First-principles data

MgO (space group Fm-3m), interstitial Zn, neutral; r2SCAN; d(Zn–O) for the 3 closest O atoms 1.99 angstrom; force constant k of the Zn–O stretch (3 nearest O atoms) 7.5 eV/Å²; dNN(Zn–Mg) 2.11 angstrom; k_stretch(Zn–Mg) for the nearest Mg 15.0 eV/Å²